Simulation summary

Crystal; System; Theory; Remark; E_def(surface) [eV]; Deformation energy of the adsorbate [eV]; Interaction energy (E_int) of the distorted fragments, adsorbate and surface [eV]; Dispersion component of the adsorption energy from the nonlocal correlation functional [eV]
aniline adsorbed on GaN(0001), with H on three in four of the top Ga atoms; 0.95 intact molecules per nm²; r2SCAN+rVV10; "the slab has an unscreened polarization field; a bond of the surface opens"; 0.49; 0.14; -2.54; -0.48